Calculated properties

| crystal | symmetry | method | result |
|---|---|---|---|
| Rb3Y3USe8 | R-3m, rhombohedral | r²SCAN+rVV10 | saturation magnetisation μ_0M_s 0.048 T |
| NpNBr | P4/nmm | r²SCAN+rVV10 | saturation magnetisation μ_0M_s 0.58 T; P(E$_{F}$) 100 % |